First-principles data

crystal & space group & system & theory & lowest of the three local vibrational mode energies of Cl (host atoms fixed) [meV] & second-lowest of the three local vibrational mode energies of Cl (host atoms fixed) [meV] & ħω_max of the three Cl modes (fixed host) [meV] \\
\hline
Mo & Im$\bar{3}$m, #229 & chlorine interstitial (Cl$_{i}$), competing low-energy geometry, Cl–Mo coordination number 6, d(Cl–nearest ideal Mo site) = 1.58 Å & r²SCAN & 35 & 35 & 68 \\
AlOs & Pm$\bar{3}$m, #221 & chlorine trapped by the osmium vacancy, chlorine with 8 Al and 5 Os in its coordination shell & r²SCAN & 17 & 17 & 21 \\